{"compound": "SiO₂(101) (α-cristobalite, 4.9 single silanols/nm²)", "system": "band of the bend of OH bonded to Si (mixed with the Si-O stretch of OH bonded to Si; motion of the slab's own bonds; the higher in wavenumber of 2 such; one mode per cell) at the reacting site before the step O-MoCl4* + BEt3 → O-MoEtCl3* + BEt2Cl (earlier: MoCl5 binds at O-H and loses Cl as HCl), 1.6 nm² per periodic cell", "method": "rev-vdW-DF2", "remark": "such values missed their lab check in r2SCAN+rVV10", "harmonic vibrational wavenumber ν̃ [cm^-1]": 970}